{"compound": "a-Sb57Se43", "method": "r2SCAN with HSE06's shift", "remark": "a learned potential made the glass", "n (λ = 1550 nm)": 4.447}
{"compound": "a-Se69Ge31", "method": "r2SCAN with HSE06's shift", "remark": "a learned potential made the glass", "n (λ = 1550 nm)": 2.465}
{"compound": "amorphous As8Ge5Se87", "method": "r2SCAN with HSE06's shift", "remark": "a learned potential made the glass", "n (λ = 1550 nm)": 2.632}
{"compound": "amorphous Ge37Sb5Se30Te28", "method": "r2SCAN with HSE06's shift", "remark": "a learned potential made the glass", "n (λ = 1550 nm)": 3.661}
{"compound": "amorphous Ge36Te64", "method": "r2SCAN with HSE06's shift", "remark": "a learned potential made the glass", "n (λ = 1550 nm)": 4.571}
{"compound": "a-Se75As17P8", "method": "r2SCAN with HSE06's shift", "remark": "a learned potential made the glass", "n (λ = 1550 nm)": 2.801}
{"compound": "a-Sb42Te34Ge13Se11", "method": "r2SCAN with HSE06's shift", "remark": "a learned potential made the glass", "n (λ = 1550 nm)": 5.025}
{"compound": "a-Te50Sb39P11", "method": "r2SCAN with HSE06's shift", "remark": "a learned potential made the glass", "n (λ = 1550 nm)": 5.082}
{"compound": "amorphous Ge42As24Se34", "method": "r2SCAN with HSE06's shift", "remark": "a learned potential made the glass", "n (λ = 1550 nm)": 3.927}
{"compound": "a-Se50Sb35Ge15", "method": "r2SCAN with HSE06's shift", "remark": "a learned potential made the glass", "n (λ = 1550 nm)": 3.812}
{"compound": "a-Ge49Te36In15", "method": "r2SCAN with HSE06's shift", "remark": "a learned potential made the glass", "n (λ = 1550 nm)": 4.762}
{"compound": "a-Sb32As27Te27Se14", "method": "r2SCAN with HSE06's shift", "remark": "a learned potential made the glass", "n (λ = 1550 nm)": 4.587}
{"compound": "a-Te39Ge30Sb19Sn12", "method": "r2SCAN with HSE06's shift", "remark": "a learned potential made the glass", "n (λ = 1550 nm)": 5.234}
{"compound": "amorphous Si21Te49Se30", "method": "r2SCAN with HSE06's shift", "remark": "a learned potential made the glass", "n (λ = 1550 nm)": 3.136}
{"compound": "a-Se50Si36S14", "method": "r2SCAN with HSE06's shift", "remark": "a learned potential made the glass", "n (λ = 1550 nm)": 2.112}
{"compound": "amorphous Sb39Ge8Te53", "method": "r2SCAN with HSE06's shift", "remark": "a learned potential made the glass", "n (λ = 1550 nm)": 4.868}